Task: estimate the hybrid DFT (HSE06) result for an Al vacancy with added H near the interface of amorphous Al2O3 on amorphous InGaZnO4 (1.8 Å into the amorphous Al2O3 from interface 1) (remark: one site in one model; the passivant doesn't stay bonded at the defect; its depth differs with its charge; not checked against measurements).
Answer: binding energy (positive if bound) relative to a free H atom (charge 0 before and after) 5.72 eV and binding energy (positive if bound) relative to a free H atom (Fermi level at the VBM of amorphous InGaZnO4) 5.72 eV

Task: estimate the DFT (r2SCAN) result for V_O + H near the interface of a-SiO₂ on a-InGaZnO₄ (model 2) (distance from interface 2 into the amorphous SiO₂: 5.7 Å) (remark: one site in one model; a lower state of another sort isn't counted; not checked against measurements).
Answer: binding energy (positive if bound) relative to a free H atom (Fermi level at the CBM of amorphous InGaZnO4) 3.90 eV

Task: estimate the hybrid DFT (HSE06) result for the Al_Si–H complex near the interface between SiO₂ and the polar faces of 4H-SiC (5.9 Å deep in 4H-SiC, interface 1, Si-face (0001) 4H-SiC/SiO₂) (remark: one site in one model; not checked against measurements).
Answer: binding energy (positive if bound) relative to a free H atom (charge 0 before and after) 2.22 eV, binding energy (positive if bound) relative to a free H atom (Fermi level at the VBM of 4H-SiC) 2.22 eV, binding energy (positive if bound) relative to a free H atom (Fermi level at mid-gap of 4H-SiC) 1.20 eV and binding energy (positive if bound) relative to a free H atom (Fermi level at the CBM of 4H-SiC) -0.36 eV